First-principles data

Compound, Space group, Case, Method, Result
Ga2Th3, P4/mbm, (100) facet, PBE, workfunction 3.43 eV
Bi4Cu3Mg4, P-42m, -, "a learned potential, which relaxed it where DFT didn't", "average atomic volume at the MLIP-relaxed geometry 21.97 A^3/atom; formation energy (MLIP relaxation, no DFT) -0.161 eV/atom; ML-potential energy above competing phases at the potential's own optimised structure 32 meV atom⁻¹"